Computed values

Q: What does DFT (r2SCAN) give for InFrO₂ (space group I4̄2d)?
A: The calculated largest eigenvalue gap in the neighborhood of the Fermi level is 2.237 eV and the calculated energy gap between occupied and unoccupied states is 2.237 eV.